Within r2SCAN+rVV10, corrected for spin-orbit coupling, full-Heusler Pd₂HfIn is found to have a formation energy of -0.7 eV per atom. Within HSE06 hybrid DFT, AuCu3-type UAl₃ is found to have a formation energy of -0.5 eV per atom. Experiment gives it a formation enthalpy of -25.2 kcal/mol.